Computed values

formula & symmetry & theory & result \\
\hline
Zr₅Rh₂Al₄ & Pbam & DFT (r2SCAN) & ρλ figure of merit along the worst transport axis 76.4 ×10⁻¹⁶ Ω m² \\
CuGa₂Al & P2₁/m & DFT (r2SCAN) & ρλ figure of merit along the worst transport axis 16.5 ×10⁻¹⁶ Ω m² \\
V₆AlSb & Amm2 & DFT (r2SCAN) & ρλ figure of merit along the worst transport axis 41.1 ×10⁻¹⁶ Ω m²; transport spin polarization Pt 30 % \\
HfZr₂InB & P4/mmm & DFT (r2SCAN) & ρλ figure of merit along the worst transport axis 18.2 ×10⁻¹⁶ Ω m² \\
WCoNi2 & I-4m2 & DFT (r2SCAN) & ρλ figure of merit along the worst transport axis 15.1 ×10⁻¹⁶ Ω m² \\
Rh2SiSb & P21/m & DFT (r2SCAN) & ρλ figure of merit along the worst transport axis 57.5 ×10⁻¹⁶ Ω m² \\
SrCu₂Zn & R3m & DFT (r2SCAN) & ρλ figure of merit along the worst transport axis 26.2 ×10⁻¹⁶ Ω m² \\
Pt3CuZn2 & P4/mmm & DFT (r2SCAN) & ρλ figure of merit along the worst transport axis 9.99 ×10⁻¹⁶ Ω m² \\